Calculated properties

HfTiB2 (100) (Pmn2_1) (thickness t = 7.8 Å) was studied in PET-OMat-S (machine-learned potential), where its γ_surf equals 2.8 J m-2. Within GGA-PBEsol, the (11-20) surface of AuCd (R-3m) (7.5 Å film) is found to have a γ_surf of 0.9 J m-2. Within PET-OMat-S (machine-learned potential), AlBNP (11-20) (P3m1) (thickness t = 4.8 Å) is found to have a γ_surf of 1.3 J m-2. tetragonal strontium hafnate (100) (I4/mcm) (thickness t = 11.6 Å) was studied in MACE-MPA-0 (machine-learned potential), where its γ_surf equals 1.2 J m-2.